Simulation summary

* Nb5Fe [C2/m, no. 12]: HSE06 magnetic moment 0.13 Bohr magnetons per atom
* Ti2NbC2N [I4mm, no. 107]: optB88-vdW (remark: doubtful: it includes the strain energy of another functional's geometry) formation energy from the elements -1.23 eV atom⁻¹
* La2Cu2O5 [Pbam, no. 55], Hf-for-Cu substitution (Hf_{Cu}), on 1 of 8 sublattice sites: HISS mean density of states in a window of roughly ±0.4 eV centred on EF 0.159 states/eV per atom
* Pb4SnSTe4 [C2/m, no. 12], neutral Te vacancy (V_{Te}) (next to 3 Pb and 3 Sn), calculated in a cell of 30 atoms: HSE06 theoretical maximum gap around the Fermi energy 0.616 eV, theoretical highest occupied to lowest unoccupied eigenvalue gap 0.616 eV
* CoCu6Al [R-3m, no. 166], Au-for-Co substitution (Au_{Co}), on 1 of 4 sublattice sites: PBEsol+DMFT maximum dynamically screened moment of a d shell in the paramagnetic state 1.234 μB, max. d-shell μ_inst 1.659 μB
* CsH4MnO2F4 [C2/c, no. 15]: HSE06 (remark: doubtful) theoretical maximum gap around the Fermi energy 3.844 eV
* wolframite-type scandium orthotantalate, Hf-for-Sc substitution (Hf_{Sc}), on 1 of 4 sublattice sites: r2SCAN (remark: doubtful) average distance from the impurity site to the 6 nearest atoms 2.091 Å, ΔV/V (per-atom volumes) 0.878 %
* GeC (germanium carbide) [P3m1, no. 156], N-for-C substitution (N_{C}) (site 4 of 5), on 1 of 15 sublattice sites: PBEsol substitution energy E_sub 0.19 eV